Simulation summary

band alignment in G0W0 (on r2SCAN's bands) predicts that O7Si2Tl2(110) (space group C2/m) has an ionisation energy by G0W0 of 8.41 eV and an electron affinity by G0W0 of 5.19 eV.
band alignment in G0W0 (on r2SCAN's bands) predicts that Ba8CsK3O10(0001) (space group P-3m1) has an ionisation energy by G0W0 of 2.34 eV and an electron affinity by G0W0 at the most stable face of -0.19 eV.
Measurements on CSi (6H, P63mc) find an electron affinity of 3.8 eV. Measurements on CSi (cubic, F-43m) find an ionisation energy of 7 eV (photoemission threshold). band alignment in G0W0 (on r2SCAN's bands) predicts that 6H-CSi(11-20) has an ionisation energy by G0W0 of 7.04 eV and an electron affinity by G0W0 at the most stable face of 3.78 eV.
band alignment in G0W0 (on r2SCAN's bands) gives N2O13Sn4(100) (space group P2_1) an ionisation energy by G0W0 of 9.58 eV and an electron affinity by G0W0 at the most stable face of 6.26 eV.
band alignment in G0W0 (on r2SCAN's bands) gives GeO32Ti12W2(010) (space group Fmmm) (remark: from the mean of two faces 0.3 eV apart; about 0.6 eV less on a face of like energy) an ionisation energy by G0W0 of 8.37 eV and an electron affinity by G0W0 at the most stable face of 4.85 eV.
band alignment in G0W0 (on r2SCAN's bands) gives the (001) surface of HfTiMoO7 (space group P21/m) (remark: the crystal distorts in a learned potential) an ionisation energy by G0W0 of 9.54 eV and an electron affinity by G0W0 at the most stable face of 5.63 eV.
band alignment in G0W0 (on r2SCAN's bands) predicts that the (101) surface of CrSn2O4(PO4)2 (space group P-1) has an ionisation energy by G0W0 of 10.72 eV and an electron affinity by G0W0 at the most stable face of 5.66 eV.
band alignment in G0W0 (on r2SCAN's bands) predicts that the (01-1) surface of Tl8Al4Si2Te3Se11 (space group P1) has an ionisation energy by G0W0 of 5.25 eV and an electron affinity by G0W0 at the most stable face of 2.85 eV.
band alignment in G0W0 (on r2SCAN's bands) predicts that CaCdGe2N4(110) (space group I-4) (against: water) (remark: from the mean of two faces 1.3 eV apart) has an ionisation energy by G0W0 of 6.29 eV, an electron affinity by G0W0 of 3.47 eV, a margin for making hydrogen at pH 7 by G0W0 of 0.55 eV, a margin for making oxygen at pH 7 by G0W0 of 1.03 eV and a limiting margin for splitting neutral water by G0W0 at the most stable face of 0.55 eV.
band alignment in G0W0 (on r2SCAN's bands) predicts that BaK2O2(0001) (space group P-3m1) has an ionisation energy by G0W0 of 2.72 eV and an electron affinity by G0W0 at the most stable face of -1.49 eV.
G0W0 from r2SCAN, with the vacuum from r2SCAN gives Mg6NaO12Rb3Sn2(001) (space group C2/m) an ionisation energy by G0W0 of 2.78 eV and an electron affinity by G0W0 of -3.14 eV.
band alignment in G0W0 (on r2SCAN's bands) predicts that alpha-PbO2-type GeO2(021) has an ionisation energy by G0W0 of 10.19 eV and an electron affinity by G0W0 at the most stable face of 5.47 eV.
band alignment in G0W0 (on r2SCAN's bands) gives the (010) surface of TlGa2(BO3)3 (space group Cc) (remark: a learned potential puts a cut that couldn't be used 0.24 J/m² lower) an ionisation energy by G0W0 of 9.23 eV and an electron affinity by G0W0 at the most stable face of 4.41 eV.
In the lab, O3W (P21/c) shows an electron affinity of 6.4 eV. band alignment in G0W0 (on r2SCAN's bands) gives O3W(010) (space group Pnma) an ionisation energy by G0W0 of 9.85 eV and an electron affinity by G0W0 at the most stable face of 7.05 eV.
band alignment in G0W0 (on r2SCAN's bands) predicts that the (001) surface of Hg(UO2)2(SeO4)3 (space group P-1) (remark: from the mean of two faces 0.6 eV apart) has an ionisation energy by G0W0 of 9.37 eV and an electron affinity by G0W0 of 4.16 eV.
band alignment in G0W0 (on r2SCAN's bands) predicts that FIOPb2(100) (space group Cmme) (against: water) (remark: about 0.9 eV less on a face of like energy) has an ionisation energy by G0W0 of 7.71 eV, an electron affinity by G0W0 of 4.21 eV and a margin for making oxygen at pH 7 by G0W0 of 2.46 eV.
band alignment in G0W0 (on r2SCAN's bands) gives the (100) surface of CaPb2MgTe2O12 (space group Cmm2) an ionisation energy by G0W0 of 8.84 eV and an electron affinity by G0W0 at the most stable face of 6.74 eV.
band alignment in G0W0 (on r2SCAN's bands) predicts that the (001) surface of InGa5O8F2 (space group C2/m) (atoms: as cut) has an ionisation energy by G0W0 of 10.74 eV and an electron affinity by G0W0 of 6.30 eV.
band alignment in G0W0 (on r2SCAN's bands) gives CrNb4O20SiV2(010) (space group P2) an ionisation energy by G0W0 of 9.80 eV and an electron affinity by G0W0 of 6.62 eV.
band alignment in G0W0 (on r2SCAN's bands) gives As6Ge5O25(11-20) (space group R-3) (atoms: as cut) an ionisation energy by G0W0 of 12.40 eV and an electron affinity by G0W0 of 6.29 eV.
band alignment in G0W0 (on r2SCAN's bands) predicts that As2Cs2MgZn(001) (space group P-4m2) has an ionisation energy by G0W0 of 1.94 eV and an electron affinity by G0W0 at the most stable face of 0.41 eV.
band alignment in G0W0 (on r2SCAN's bands) gives AsGeO6Tl(021) (space group P2/m) an ionisation energy by G0W0 of 9.39 eV and an electron affinity by G0W0 at the most stable face of 6.65 eV.
G0W0 from r2SCAN, with the vacuum from r2SCAN gives AlF6KNaTl(110) (space group F-43m) (remark: about 1.5 eV less on a face of like energy) an ionisation energy by G0W0 of 8.84 eV and an electron affinity by G0W0 of -0.11 eV.
band alignment in G0W0 (on r2SCAN's bands) gives I3NNd2(20-1) (space group C2/m) (remark: 4f levels left out) an ionisation energy by G0W0 of 6.81 eV and an electron affinity by G0W0 at the most stable face of 4.37 eV.